{"compound": "Ni₆AuZn₅", "space_group": "P2/m", "method": "HISS", "density of states within about 0.4 eV of the Fermi level [states/eV per atom]": 0.221}
{"compound": "ordered Sn₀.₅Ge₁.₅SiN₄", "space_group": "C2/m", "system": "neutral germanium vacancy (V_Ge) (6-fold site), 28-atom host supercell, chemical potentials taken from the elemental phases", "method": "MACE-MPA-0 (machine-learned potential)", "defect formation energy [eV]": 5.74}
{"compound": "AgCu₇", "space_group": "Cmmm", "system": "neutral silver on the copper site (Ag_Cu) (site 3 of 3), 32-atom host supercell, Cu-rich regime", "method": "HSE06", "remark": "doubtful: it includes the strain energy of another functional's geometry", "defect formation energy [eV]": 0.12}
{"compound": "Ba3Ti2O6", "space_group": "I4/mmm", "method": "HSE06", "density of states within about 0.4 eV of the Fermi level [states/eV per atom]": 0.214}
{"compound": "Ca₂RuH₆(111) surface", "space_group": "Fm-3m", "system": "8.2 Å slab", "method": "evGW0@r²SCAN", "remark": "doubtful", "calculated band gap [eV]": 4.42}
{"compound": "HfGeO₄", "space_group": "I4₁/a", "system": "substitutional bromine on the oxygen site (Br_O), 1/16 substitution", "method": "PBEsol", "calculated widest gap near the Fermi level [eV]": 2.049, "calculated gap between filled and empty levels [eV]": 0.071}
{"compound": "V₂Ru(0001) surface", "space_group": "P-3m1", "system": "13.3 Å slab", "method": "HSE06", "remark": "doubtful: it includes the strain energy of another functional's geometry", "surface energy [J/m²]": 2.99}
{"compound": "MgTiNi(100) surface", "space_group": "P4/nmm", "system": "4.5 Å slab", "method": "r2SCAN", "mean distance to the nearest neighbour [Å]": 2.562, "distance between the film's outermost nuclei [Å]": 3.341, "shortest distance between two atoms [Å]": 2.396}
{"compound": "Cs₂Te₃(100) surface", "space_group": "Immm", "system": "8.8 Å slab", "method": "r2SCAN", "mean distance to the nearest neighbour [Å]": 3.200, "distance between the film's outermost nuclei [Å]": 7.653, "shortest distance between two atoms [Å]": 2.771}
{"compound": "AgZn₄", "space_group": "C2/m", "method": "HSEsol", "density of states within about 0.2 eV of the Fermi level [states/eV per atom]": 0.221}
{"compound": "Nb₂Te₃", "space_group": "P2₁/m", "method": "r2SCAN", "energy of formation [eV per atom]": -0.53}
{"compound": "Sc4Ag2ZnGa", "space_group": "R-3m", "system": "(11-20) surface, 9.5 Å film", "method": "HSE06", "calculated band gap [eV]": 0.00}
{"compound": "Ca2SiS4", "space_group": "Fddd", "system": "(001) surface, 11.2 Å film", "method": "PBEsol+D3(BJ)-ATM", "electron affinity [eV]": 3.43}
{"compound": "V₇SiAl₄C₄", "space_group": "P-3m1", "system": "middle impurity pair", "method": "PBEsol", "density of states within about 0.4 eV of the Fermi level [states/eV per atom]": 0.579, "interaction energy of the pair (negative for attraction) [eV]": 0.541}
{"compound": "Sc₅IrNi₄", "space_group": "P4/mmm", "method": "r²SCAN+rVV10", "calculated band gap [eV]": 0.00}
{"compound": "CaMnF₆(001) surface", "space_group": "Fm-3m", "system": "12.1 Å slab", "method": "PBEsol+U", "net moment [μB per atom]": 0.38}
{"compound": "Sc2GeTe", "space_group": "P63/mmc", "system": "(11-20) surface, 4.0 Å film", "method": "LDA", "remark": "doubtful: it includes the strain energy of another functional's geometry", "surface energy [J/m²]": 1.10}
{"compound": "TiNb₃Ga₂(100) surface", "space_group": "Cmmm", "system": "10.7 Å slab", "method": "r2SCAN", "density of states within about 0.2 eV of the Fermi level [states/eV per atom]": 0.810}
{"compound": "Cd2HgO3", "space_group": "Imm2", "system": "(010) surface, 16.2 Å film", "method": "SevenNet-0 (machine-learned potential)", "surface energy [J/m²]": 0.60}
{"compound": "Nb₂CuSn", "space_group": "P4/mmm", "method": "HISS", "density of states within about 0.4 eV of the Fermi level [states/eV per atom]": 0.299}
{"compound": "melilite Sr₂CoGe₂O₇", "system": "neutral oxygen vacancy (V_O) (next to 1 Co and 1 Ge), 48-atom host supercell, chemical potentials taken from the elemental phases", "method": "r2SCAN", "defect formation energy [eV]": 3.62}
{"compound": "Au₂Cu₈Si(100) surface", "space_group": "C2/m", "system": "6.3 Å slab", "method": "HISS", "remark": "doubtful: it includes the strain energy of another functional's geometry", "surface energy [J/m²]": 1.39}
{"compound": "Sc4RuPd3", "space_group": "P4/mmm", "system": "(110) surface, 9.1 Å film", "method": "r2SCAN", "surface energy [J/m²]": 1.53}
{"compound": "CaZnP(110) surface", "space_group": "C2/m", "system": "3.7 Å slab", "method": "HSEsol", "calculated smallest direct gap [eV]": 1.235}